DFT results

According to r2SCAN+rVV10, Mo(CO)6 adsorbed on a full inhibitor layer of acetylacetone (enol) (bound by Hacac + NH2* → C5H7O2* + NH3; 3.4 per nm²), less one molecule per cell, on amorphous Si3N4 with 4.3 NH2 and 4.3 NH per nm² (1.16 nm² cell) (remark: one patch of a glass that a learned potential made; the slab has a lower form) has a shortest distance from the molecule's O to the surface's H of 2.28 Å, a height of the precursor's Mo above the undisturbed layer's top heavy atom of 0.7 Å and a net Bader charge of the adsorbed molecule of -0.04 e.